crystal, space group, system, method, remark, result
monoclinic HfO2, "P21/c, monoclinic", "rhenium at the hafnium position, total spin moment of 2 μB in the -1 charge state and 3 μB in the -2 charge state", HSE06 hybrid DFT, one charge is never the lowest (negative U); the spin is unsure, mass-weighted displacement ΔQ between the charge states (-1/-2) 13.26 amu^½ Å; largest displacement of an atom between the charge states (-1/-2) 0.90 Å
diamond cubic Si, Fd-3m, "Ge on Si's site next to a vacancy of Si, net spin 1 μB at charge +1 and 0 μB at charge 0", r2SCAN meta-GGA, the spin is unsure, mass-weighted displacement ΔQ between the charge states (+1/0) 5.55 amu^½ Å; largest displacement of an atom between the charge states (+1/0) 0.36 Å
alpha-quartz SiO2, P3221, "P on Si's site, net spin 1 μB at charge 0 and 0 μB at charge -1, in a metastable form at charge 0", DD-r2SCAN, one charge is never the lowest (negative U), mass-weighted displacement ΔQ between the charge states (0/-1) 8.42 amu^½ Å; largest displacement of an atom between the charge states (0/-1) 1.32 Å
monoclinic InGaZnO4, "P2/m, monoclinic", "hydrogen interstitial complexed with an oxygen self-interstitial, cation-ordered cell, M = 1 μB at charge 0, M = 0 μB at charge -1", HISS, one charge is never the lowest (negative U), mass-weighted displacement ΔQ between the charge states (0/-1) 6.11 amu^½ Å; largest displacement of an atom between the charge states (0/-1) 0.64 Å
an O vacancy near the interface of Hf0.5Zr0.5O2/SiO2 on Si(001), -, "1.7 Å into the amorphous SiO2 from interface 3, the second interface of SiO2 with Hf0.5Zr0.5O2, at a site bonded to 2 Si", HSE06 hybrid DFT, one site in one model; a metastable level; not converged with the cell's size; this method missed its lab check; includes rebonding, mass-weighted displacement ΔQ between the charge states (+2/+1) 7.7 amu^½ Å
interstitial H near the interface of amorphous Al2O3 on amorphous In3GaZn2O8, -, "2.1 Å into the amorphous In3GaZn2O8 from interface 1, bonded to 1 O at charge +1, bonded to 1 In + 1 Zn at charge -1", HSE06 hybrid DFT, one site in one model; one charge is only metastable; includes a wider rearrangement of the stack; this method missed its lab check; includes rebonding, mass-weighted displacement ΔQ between the charge states (+1/-1) 27.2 amu^½ Å
alpha-GaN, -, "vacant gallium site complexed with the hydrogen interstitial, total spin moment of 2 μB in the 0 charge state and 1 μB in the -1 charge state", HSE06 hybrid DFT, the spin is unsure, mass-weighted displacement ΔQ between the charge states (0/-1) 1.80 amu^½ Å; largest displacement of an atom between the charge states (0/-1) 0.15 Å
diamond-cubic Ge, Fd-3m, "S on Ge's site, net spin 1 μB at charge +1 and 0 μB at charge 0", HISS, it has rearranged away from the named sites, mass-weighted displacement ΔQ between the charge states (+1/0) 7.47 amu^½ Å; largest displacement of an atom between the charge states (+1/0) 1.01 Å
beta-Ga2O3, C2/m, "vacancy of O next to interstitial H, on the O site with 3 Ga neighbours at a mean 1.91 Å, net spin 1 μB at charge +2 and 0 μB at charge +1, in a metastable form at charge +1", DD-r2SCAN, one charge is never the lowest (negative U); the pair isn't bound at some charges, mass-weighted displacement ΔQ between the charge states (+2/+1) 3.72 amu^½ Å; largest displacement of an atom between the charge states (+2/+1) 0.32 Å
monoclinic ZrO2, -, "chromium at the zirconium position, total spin moment of 0 μB in the +2 charge state and 1 μB in the +1 charge state", HSE06 hybrid DFT, the same atoms are lower as another defect; the spin is unsure, mass-weighted displacement ΔQ between the charge states (+2/+1) 3.14 amu^½ Å; largest displacement of an atom between the charge states (+2/+1) 0.40 Å
β-Si3N4, -, "germanium at the nitrogen position, on N bonded to 3 Si at 1.73 Å on average, magnetization 0 μB per cell at charge +3 and 1 μB per cell at charge +2, not the lowest-energy form at charge +3", DD-r2SCAN, one charge is never the lowest (negative U), mass-weighted displacement ΔQ between the charge states (+3/+2) 4.71 amu^½ Å; largest displacement of an atom between the charge states (+3/+2) 0.64 Å
extra H atom at an interstitial site near the amorphous Hf0.5Zr0.5O2/amorphous SiO2 interface, -, "0.1 Å deep in the amorphous Hf0.5Zr0.5O2 measured from interface #1, number of bonds: 1 to O for charge +1 e, 1 to Hf for charge -1 e", HSE06 hybrid DFT, one site in one model; includes a wider rearrangement of the stack; not converged with the cell's size; its depth differs with its charge; this method missed its lab check; includes rebonding, mass-weighted displacement ΔQ between the charge states (+1/-1) 24.6 amu^½ Å
4H-SiC, -, "nickel interstitial, net magnetization 2 μB (q = +2), 1 μB (q = +1), metastable geometry for q = +1", DD-r2SCAN, -, mass-weighted displacement ΔQ between the charge states (+2/+1) 2.22 amu^½ Å; largest displacement of an atom between the charge states (+2/+1) 0.25 Å
α-Al2O3, R-3c, "vacancy of O, net spin 0 μB at charge +2 and 1 μB at charge +1", HSE06 hybrid DFT, -, mass-weighted displacement ΔQ between the charge states (+2/+1) 1.82 amu^½ Å; largest displacement of an atom between the charge states (+2/+1) 0.18 Å
interstitial H near the interface of SiO2 on Si(111), -, "9.0 Å into the Si from interface 2, bonded to 2 Si at charge +1, bonded to 1 Si at charge -1", HSE06 hybrid DFT, one site in one model; this method missed its lab check; includes rebonding, mass-weighted displacement ΔQ between the charge states (+1/-1) 4.7 amu^½ Å
near-interface V_O at the 4H-SiC(0001)/Al2O3 interface, -, "5.9 Å into amorphous Al2O3 from interface 1 (Si face, (0001), of 4H-SiC), site bonded to 3 Al", HSE06 hybrid DFT, one site in one model; a metastable level; includes a wider rearrangement of the stack; not converged with the cell's size; a lower structure may be missing; this method missed its lab check; includes rebonding, mass-weighted displacement ΔQ between the charge states (+2/+1) 13.1 amu^½ Å
2H-AlN, -, "beryllium at the aluminum position complexed with a vacant aluminum site, total spin moment of 1 μB in the -1 charge state and 0 μB in the -2 charge state", r2SCAN meta-GGA, the spin is unsure; may be a broken-symmetry spin state; the pair isn't bound at some charges, mass-weighted displacement ΔQ between the charge states (-1/-2) 0.83 amu^½ Å; largest displacement of an atom between the charge states (-1/-2) 0.06 Å
zinc-blende InP, F-43m, "Ir on In's site, net spin 0 μB at charge +2 and 1 μB at charge +1", HISS, -, mass-weighted displacement ΔQ between the charge states (+2/+1) 2.48 amu^½ Å; largest displacement of an atom between the charge states (+2/+1) 0.13 Å